DFT results

CrTiCN (space group Cm), +3.6% shear strain between [001] and [010] by PET-OMat-S (machine-learned potential) -> total energy per atom referenced to zero strain 3.576 meV/atom, shearing stress 3.611 GPa
AgAl5Se8 (space group F-43m), -3% biaxial strain in the (001) plane by PBE -> total energy per atom referenced to zero strain 2.902 meV/atom, mean in-plane normal stress in the tension-positive convention 1.014 GPa
ZrRuN2 (space group R-3m), +3% uniaxial strain along [11-20], other dimensions held by optB88-vdW -> total energy per atom referenced to zero strain 15.55 meV/atom, uniaxial stress σ (positive in tension) 15.23 GPa
CaLaAlO4 (space group I4mm), +2% biaxial strain in the (110) plane by PBE -> total energy per atom referenced to zero strain 8.431 meV/atom, mean in-plane normal stress in the tension-positive convention 5.519 GPa
Ge5Si11 (space group Pm), -2% biaxial strain in the (010) plane by GFN1-xTB (tight binding) -> total energy per atom referenced to zero strain 9.129 meV/atom, mean in-plane normal stress in the tension-positive convention -3.187 GPa
Pt2AuAg (space group P2/m), +3.6% shear strain between [010] and [001] by PET-MAD-S 1.6 (machine-learned potential) -> total energy per atom referenced to zero strain 2.028 meV/atom, shearing stress 1.153 GPa
Zn2SSe (space group P-4m2), -1% biaxial strain in the (001) plane by LDA -> total energy per atom referenced to zero strain 1.395 meV/atom, mean in-plane normal stress in the tension-positive convention -0.975 GPa
SnSSe (space group P63mc), -0.75% biaxial strain in the (0001) plane by PBE+D3 -> total energy per atom referenced to zero strain 1.143 meV/atom, mean in-plane normal stress in the tension-positive convention -0.983 GPa
cubic potassium manganese fluoride, +2% biaxial strain in the (001) plane by PET-OMat-S (machine-learned potential) -> total energy per atom referenced to zero strain 4.451 meV/atom, mean in-plane normal stress in the tension-positive convention 2.205 GPa
PdCuSn8 (space group C222), -2.4% uniaxial strain along [100] by MACE-MPA-0 (machine-learned potential) -> total energy per atom referenced to zero strain 2.094 meV/atom, uniaxial stress σ (positive in tension) -1.144 GPa
Ti3O5 (trititanium pentoxide) (space group C2/m), -1% biaxial strain in the (100) plane by PBEsol -> total energy per atom referenced to zero strain 2.713 meV/atom, mean in-plane normal stress in the tension-positive convention -3.618 GPa
GeSi2 (space group P-3m1), -2% biaxial strain in the (0001) plane by GFN1-xTB (tight binding) -> total energy per atom referenced to zero strain 10.01 meV/atom, mean in-plane normal stress in the tension-positive convention -3.622 GPa
TaNbV2O10 (space group Pm), +2.4% biaxial strain in the (100) plane by r2SCAN -> total energy per atom referenced to zero strain 15.42 meV/atom, mean in-plane normal stress in the tension-positive convention 7.178 GPa
CuRuRhNiAl4 (space group Pmm2), +0.75% shear strain between [100] and [010] by PET-MAD-S 1.6 (machine-learned potential) -> total energy per atom referenced to zero strain 0.294 meV/atom, shearing stress 0.960 GPa
GeSi3 (space group C2), -4.5% biaxial strain in the (001) plane, other dimensions held by PBEsol -> total energy per atom referenced to zero strain 57.27 meV/atom, mean in-plane normal stress in the tension-positive convention -10.01 GPa
Pb5S3Te2 (space group R-3m), +1.6% biaxial strain in the (0001) plane, other dimensions held by MACE-MPA-0 (machine-learned potential) -> total energy per atom referenced to zero strain 4.508 meV/atom, mean in-plane normal stress in the tension-positive convention 1.442 GPa
SiH (space group P-3m1), -2% biaxial strain in the (0001) plane by r2SCAN+D3(BJ) -> total energy per atom referenced to zero strain 6.360 meV/atom, mean in-plane normal stress in the tension-positive convention -3.177 GPa
CsAg3O2 (space group P-3m1), +0.8% biaxial strain in the (0001) plane by PBEsol -> total energy per atom referenced to zero strain 0.376 meV/atom, mean in-plane normal stress in the tension-positive convention 0.381 GPa
Hf3TiS8, sheet, -2% biaxial strain in its plane by r2SCAN -> total energy per atom referenced to zero strain 10.08 meV/atom, average in-plane stress (tensile positive) -2.255 N/m
WMoSe3Te (space group P3m1), -0.8% uniaxial strain along [0001] by PET-OMAD-S+D3(BJ) (machine-learned potential) -> total energy per atom referenced to zero strain 0.322 meV/atom, uniaxial stress σ (positive in tension) -0.682 GPa
GeSi9 (space group I-4), -1.6% biaxial strain in the (001) plane by MACE-MPA-0 (machine-learned potential) -> total energy per atom referenced to zero strain 4.186 meV/atom, mean in-plane normal stress in the tension-positive convention -2.034 GPa
cubic barium titanate, -0.5% uniaxial strain along [110] by r2SCAN -> total energy per atom referenced to zero strain 0.299 meV/atom, uniaxial stress σ (positive in tension) -1.518 GPa
InGa3TeSe3 (space group P3m1), +3% biaxial strain in the (0001) plane, other dimensions held by PBE+D3(BJ) -> total energy per atom referenced to zero strain 13.28 meV/atom, mean in-plane normal stress in the tension-positive convention 2.515 GPa
CdHgTe2 (space group P3m1), -2% biaxial strain in the (0001) plane by LDA -> total energy per atom referenced to zero strain 6.813 meV/atom, mean in-plane normal stress in the tension-positive convention -1.646 GPa